Simulation summary

## Al1 Ga2 In1 O6 (space group #8)
DFT (PBE) results
harmonic average of the effective mass of holes over crystal directions: 3.024 m_0

## Al1 In1 (space group #123)
rSCAN results
mean atomic volume: 21.4 A^3/atom

## FeB-type hafnium monosilicide, (100) facet, 13.7 Å film
DFT (PBEsol) results
work function φ: 2.82 eV

## AlSb (space group P3m1), neutral H interstitial, under +0.8% of biaxial strain in the (0001) plane, 36-atom cell
DFT (PBEsol) results
max. displacement of host atoms: 0.676 angstrom

## rock-salt InN (space group Fm-3m), (110) surface, 6.6 Å film
DFT (PBEsol) results
surface energy per unit area: 1.61 J m⁻²

## Al1 As2 Ga1 (space group #8), (010) facet, 4.0 Å film
PET-MAD-S 1.6 (machine-learned potential) results
surface energy per unit area: 0.62 J m⁻²

## Al4 Cu1 Ni3 (space group #166), Al-site Ga (Ga_Al) (14-fold site), 6.25% Ga
DFT (PBEsol) results
a-axis length: 4.077 angstrom
c: 19.99 angstrom
average bond length at the dopant site (14 nearest neighbors): 2.660 angstrom
volume change per atom: 0.046 %

## MgTiNi2Bi2 (space group R3m), (11-20) surface, 6.4 Å film
MACE-MPA-0 (machine-learned potential) results
surface energy per unit area: 0.82 J m⁻²